We ran rev-vdW-DF2 on an ordered monolayer of the amine C4H11N (R-NH2 → RNH2*, R = butyl) on bare Ir(111) substrate (areal density 3.93 nm⁻², 1-molecule supercell) (remark: not checked against measurements) and found that its φ (uncoated substrate) is 5.78 eV.